Simulation summary

With transition-state theory on HSE06-D3(BJ)//r²SCAN+rVV10, we obtain for the reaction O-H* + SiMe3Cl → O-SiMe3* + HCl (SiMe3Cl = chlorotrimethylsilane) on amorphous SiO<sub>2</sub> film surface with an areal OH density of 4.1/nm² (at a gas pressure of 10 Pa, in a 1.45 nm² simulation cell) (remark: r2SCAN+rVV10 missed its lab check on sticking probabilities; one patch of a glass that a learned potential made; the slab has a lower form) a Arrhenius activation energy of the reaction from the adsorbed state (250 °C) of 1.53 eV, a log10 of the rate constant of the reaction from the adsorbed state in s⁻¹ (250 °C) of -3.4, a log10 of the reverse rate constant in s⁻¹ (250 °C) of -1.2 and a log10 of the reaction probability per collision (250 °C) of -11.3.